Computed values

Crystal & Space group & Case & Functional & Conduction band minimum below the vacuum level [eV] \\
\hline
Sr$_2$CaBN$_3$ & P4/mmm & (110) slab, 7.8 Å thick film & r2SCAN+SOC & 1.44 \\